First-principles data

formula	space group	case	functional	remark	result
gas-phase dissociation La(NH2)(NEtMe)2 → La(NEtMe)2 + NH2	-	-	r²SCAN-D4//ωB97X-D3(BJ)	not checked against measurements	bond dissociation energy at 0 K 3.83 eV
Al<sub>2</sub>Pt	Fm-3m	unsupported Ø 0.58 nm nanowire with [100] axial orientation, made, 9 atoms per repeat, as Al6Pt3	PBEsol on rescaled r²SCAN geometries	not checked against measurements	excess energy over the bulk crystal (0 K) 1.272 eV/atom; excess energy per nominal surface area (0 K) 1.72 J/m²
amorphous ternary oxide containing indium and gallium in a mole ratio of 1 to 5	-	Ga atom (bonded to 4 O; 3.65 Å from the defect) at an O vacancy (charge 0; the missing O was bonded to 1 In and 2 Ga; nearest metals Ga at 1.5 Å, Ga at 1.7 Å, In at 2.2 Å, Ga at 3.5 Å and Ga at 3.6 Å)	r2SCAN meta-GGA	not checked against measurements; a learned potential made the glass; with the core hole its sign may differ	initial-state Ga 1s binding-energy shift (relative to its element's mean in the defect-free film) 0.07 eV; initial-state Ga 1s binding-energy shift (relative to the same atom without the defect) 0.06 eV
BN	F-43m	sulfur–oxygen complex (S<sub>N</sub>–O<sub>N</sub>), charge +1, spin 1/2, about Cs symmetry	DD-PBE0 on HSE06 geometries	this charge is never the stable one	net spin on all the B atoms 0.74 electrons; net spin on all the N atoms 0.12 electrons; net spin on all the O atoms 0.08 electrons; net spin on all the S atoms 0.06 electrons
CH<sub>3</sub>OH* → CH<sub>2</sub>OH* + H* on Mo(110) precovered with 4.5 N(CH<sub>3</sub>)<sub>2</sub>/nm²	-	1.12 nm² cell	RPBE//rev-vdW-DF2	the layer rearranges into a higher form than its reference, and a lower one may exist; the reactant is unbound in this method, so this means little	activation barrier from the adsorbed reactant 1.06 eV
hydroxyl-covered monoclinic ZrO<sub>2</sub>(-111) with a bridging OH density of 4.5 × 10¹⁴ cm⁻²	-	Hf atom (in Cl2Hf; bonded to 2 Cl, and to 4 O of the surface) of the adsorbed product of the step O-H* + O-HfCl3* → (O)2HfCl2* + HCl (earlier: HfCl4 binds at O-H and loses Cl as HCl), coverage 0.75 per nm²	r²SCAN ΔSCF on r²SCAN+rVV10 geometries	its lab check passed, but had no case like this; its calibration, in a metal, may not carry over; the product may have lower forms; less sure for a transition metal in a compound	core-level Hf 4f7/2 binding energy (from the vacuum level of the adsorbate-free surface, calibrated to one measured line) 20.48 eV
amorphous Al2O3 with 7.2 F per nm²	-	etch step HCl(g) → Cl (on 1 Al) + H (on 1 O), with the surface's O-Al and O-Al parted (HCl splitting its H-Cl bond, starting over Al and O), 1.11 nm² cell	HSE06-D3(BJ)//r²SCAN+rVV10	a surface atom is also pulled from its site; one patch of a glass that a learned potential made; the surface is metastable, as it has a lower form	calculated gap of the thin slab with its surface states (with the products adsorbed) 5.51 eV
TaF<sub>5</sub> on Al-terminated Al<sub>3</sub>Ta(110) with a preadsorbed CH<sub>3</sub>CH(CH<sub>2</sub>)CH<sub>3</sub> density of 3.6 × 10¹⁴ cm⁻²	-	1.4 nm² cell	rev-vdW-DF2	this method missed its lab check on clean surfaces; the layer rearranges into a higher form than its reference, and a lower one may exist; an adsorbed state may be short-lived	adsorption energy (negative if bound) -1.17 eV; change in adsorption energy from the clean surface (positive if weaker) 1.04 eV
reaction ZrCpCl3* + H* → ZrCpCl2* + HCl* on Al-terminated D023-ZrAl3(110)	-	-	RPBE//rev-vdW-DF2	this method puts whole depositions too far uphill	reaction energy (each species adsorbed separately) 1.01 eV
MoN	Pnma	cadmium substituting for molybdenum (Cd<sub>Mo</sub>)	PBEsol on r²SCAN geometries	not checked against measurements; the perfect host can distort, which makes this less sure	solution energy (against bulk Cd and bulk Mo) 3.39 eV
B<sub>2</sub>Zr	P6/mmm	oxygen hopping between interstitial positions, in the fastest direction, within the (001) plane, under 1 bar of O2, as if the solution stayed dilute and no compound formed	PBEsol + harmonic transition-state theory on rescaled r²SCAN geometries and vibrations	not checked against measurements	log10 of the permeability in atoms/(m s) (100 °C) -14.9; log10 of the permeability in atoms/(m s) (400 °C) -0.4; log10 of the permeability in atoms/(m s) (800 °C) 6.4
reaction HfH(cyclo[CCHCHCHCH])(NH)Cl* → HfH(cyclo[CCHCHCHCH])(NH)* + Cl* on Hf/N-terminated HfN(100)	-	-	RPBE//rev-vdW-DF2	this method puts whole depositions too far uphill	reaction energy (each species adsorbed separately) -0.48 eV
Al<sub>3</sub>Nb	I4/mmm	-	RPBE on r²SCAN geometries	-	formation energy -0.42 eV/atom
SiO<sub>2</sub>(101) surface in the α-cristobalite phase with a silanol number of 4.9 OH/nm² (single silanols)	-	etch step (*O)SiF3 + HCl(g) + H2O(g) → *OH + H2O(g) + SiClF3(g) (HCl breaking the last Si-O back bond, with H2O as the proton's relay; once the site has reacted with 2 HF), 1.63 nm² cell	rev-vdW-DF2//r²SCAN+rVV10	not checked against measurements; a proton is already shared or passed in the adsorbed state	co-adsorption energy of both molecules before reaction (negative if bound) -1.12 eV
Cl at the coincidence interface of Cu(111) with two sheets of 2H-MoS2	-	one solute atom per 1.04 nm², matched at 19:12 surface cells, rotated by 6.6°, MoS2 strained by -0.2% and -0.2%	RPBE+D4	the same calculation in r2SCAN missed its lab check; an idealized interface, with no sites tried inside the MoS2; includes a transfer of charge that parted faces wouldn't have	Rice-Wang change in the work of separation per solute atom (negative if embrittling) (solute on the MoS2 fracture surface) -0.14 eV
reaction Ru(EtCp)(dmpd)* → Ru(EtCp)* + dmpd* on Ru(10-15) precovered with 5.9 CO per nm²	-	1.69 nm² cell, dmpd: 2,4-dimethylpentadienyl	harmonic transition-state theory on rev-vdW-DF2	this method missed its lab check on clean surfaces' barriers; the barrier may be too high, as the path starts above the reactants' lowest state; any barrier to entering the layer is left out; only an estimate, as no saddle converged; may be too fast, as any rise to the separated fragments isn't counted	log10 of the reaction probability per collision from the gas (300 °C, if the layer doesn't block it) 0.0